Simulation summary

hybrid DFT (HSE06) gives Br-site O (OBr) in Ba<sub>2</sub>AsSe<sub>3</sub>Br (space group Pnma, orthorhombic) (remark: further charges may be stable) a transition level above valence band (0/-1) of 0.31 eV and a transition level below conduction band (0/-1) of 2.29 eV.
hybrid DFT (HSE06) predicts that Mo at an interstitial site (Mo<sub>i</sub>) in cubic Dy<sub>2</sub>O<sub>3</sub> (remark: further charges may be stable; 4f levels left out) has a transition level above valence band (+3/+2) of 2.86 eV, a transition level below conduction band (+3/+2) of 2.62 eV, a transition level above valence band (+2/+1) of 3.18 eV, a transition level below conduction band (+2/+1) of 2.30 eV, a transition level above valence band (+1/0) of 4.23 eV and a transition level below conduction band (+1/0) of 1.25 eV.
hybrid DFT (HSE06) gives an O interstitial (O<sub>i</sub>) in CaTe<sub>2</sub>O<sub>5</sub> (space group P2<sub>1</sub>/c, monoclinic) a transition level above valence band (+2/0) of 0.58 eV, a transition level below conduction band (+2/0) of 4.14 eV, a transition level above valence band (0/-2) of 2.65 eV and a transition level below conduction band (0/-2) of 2.06 eV.
hybrid DFT (HSE06) gives H at an interstitial site (H<sub>i</sub>) in Ga<sub>2</sub>ZnSe<sub>4</sub> (space group P-42m, tetragonal) a transition level above valence band (+1/-1) of 1.93 eV and a transition level below conduction band (+1/-1) of 0.25 eV.